DFT results

formula & space group & method & calculated energy gap [eV] \\
\hline
VNi & #123 & DFT (PBEsol) & 0.0 \\